Simulation summary

BiAsN2F2 in C2/c, +4.5% shear strain between [001] and [010] by PBE+D3(BJ) -> E(ε) − E(0) 1.422 meV/atom, τ 0.645 GPa
Sn2AlLiO6 in R3, +2.4% biaxial strain in the (0001) plane, other dimensions held by PBEsol -> E(ε) − E(0) 13.82 meV/atom, average of the two in-plane principal stresses (tension taken as positive) 8.743 GPa
Zn3HgS4 in P-4m2, +2.4% biaxial strain in the (001) plane by PBEsol -> E(ε) − E(0) 5.414 meV/atom, average of the two in-plane principal stresses (tension taken as positive) 1.723 GPa
SnZrSe4 in P-3m1, -2% biaxial strain in the (0001) plane by r²SCAN+D3(BJ) -> E(ε) − E(0) 9.556 meV/atom, average of the two in-plane principal stresses (tension taken as positive) -3.008 GPa
Hf2N2S in P63/mmc, -3% biaxial strain in the (0001) plane by PET-OMat-S (machine-learned potential) -> E(ε) − E(0) 33.90 meV/atom, average of the two in-plane principal stresses (tension taken as positive) -13.10 GPa
LaH2F in P6/mmm, +0.8% uniaxial strain along [11-20] by PBEsol -> E(ε) − E(0) 0.244 meV/atom, applied uniaxial stress (σ > 0 for tension) 0.783 GPa
berthierite (FeSb2S4) in Pnma, -2.4% uniaxial strain along [100], other dimensions held by PET-OMat-S (machine-learned potential) -> E(ε) − E(0) 2.407 meV/atom, applied uniaxial stress (σ > 0 for tension) -1.612 GPa
Ti2TaC2Si in P63mc, +2.25% biaxial strain in the (0001) plane by PBE (remark: doubtful) -> E(ε) − E(0) 11.82 meV/atom
Ta2O5 in Cmmm, -3% uniaxial strain along [100] by PET-OMAD-S (machine-learned potential) -> E(ε) − E(0) 9.382 meV/atom, applied uniaxial stress (σ > 0 for tension) -7.219 GPa
Ga2TeSe, sheet, +3% uniaxial strain along a shortest lattice vector by PBE -> E(ε) − E(0) 4.933 meV/atom, 2D uniaxial stress σ (positive in tension) 1.574 N/m
Ge3Si7 in R3m, +3% biaxial strain in the (0001) plane, other dimensions held by PBE -> E(ε) − E(0) 22.73 meV/atom, average of the two in-plane principal stresses (tension taken as positive) 5.392 GPa
Mo2Ti5C3N4 in Imm2, +1.5% biaxial strain in the (100) plane by PBEsol -> E(ε) − E(0) 8.287 meV/atom, average of the two in-plane principal stresses (tension taken as positive) 8.958 GPa
Si3GeO8 in Pmmm, +1.5% uniaxial strain along [100] by rigid-ion Morse (force field) -> E(ε) − E(0) 2.350 meV/atom, applied uniaxial stress (σ > 0 for tension) 5.727 GPa
VAlAs2Br2 in I-4m2, +2% biaxial strain in the (001) plane by MACE-MPA-0 (machine-learned potential) -> E(ε) − E(0) 6.721 meV/atom, average of the two in-plane principal stresses (tension taken as positive) 2.205 GPa
NbHfSrPbO6 in F-43m, -1.5% biaxial strain in the (001) plane by MACE-MPA-0 (machine-learned potential) -> E(ε) − E(0) 6.694 meV/atom, average of the two in-plane principal stresses (tension taken as positive) -5.223 GPa
GaCuS2 in P3m1, -2% biaxial strain in the (0001) plane by PBEsol -> E(ε) − E(0) 8.323 meV/atom
WMo3C4 in Imm2, +4.5% shear strain between [001] and [010] by PET-MAD-S 1.6 (machine-learned potential) -> E(ε) − E(0) 10.02 meV/atom, τ 7.455 GPa
In2Ga3Sb5 in Imm2, -3.6% uniaxial strain along [100], other dimensions held by r2SCAN -> E(ε) − E(0) 12.45 meV/atom, applied uniaxial stress (σ > 0 for tension) -3.595 GPa
Sn2AuNi5 in Amm2, -4.5% uniaxial strain along [010] by PET-OMat-S (machine-learned potential) -> E(ε) − E(0) 14.76 meV/atom, applied uniaxial stress (σ > 0 for tension) -8.192 GPa
MgCdZnO3 in P3m1, -1.5% uniaxial strain along [1-100] by CHGNet 0.3.0 (machine-learned potential) -> E(ε) − E(0) 0.566 meV/atom, applied uniaxial stress (σ > 0 for tension) -1.534 GPa
Ruddlesden-Popper TiSr2O4, +0.75% biaxial strain in the (100) plane by rigid-ion Morse (force field) -> E(ε) − E(0) 0.989 meV/atom, average of the two in-plane principal stresses (tension taken as positive) 1.506 GPa
B1 YN, -0.8% uniaxial strain along [110] by RPBE -> E(ε) − E(0) 0.827 meV/atom, applied uniaxial stress (σ > 0 for tension) -2.221 GPa
Th2N2BrCl in P21/m, +1.5% biaxial strain in the (001) plane by r2SCAN -> E(ε) − E(0) 3.658 meV/atom, average of the two in-plane principal stresses (tension taken as positive) 1.826 GPa
AlFeBi2O6 in R3, +2.4% biaxial strain in the (11-20) plane, other dimensions held by MACE-MPA-0 (machine-learned potential) -> E(ε) − E(0) 9.225 meV/atom, average of the two in-plane principal stresses (tension taken as positive) 4.573 GPa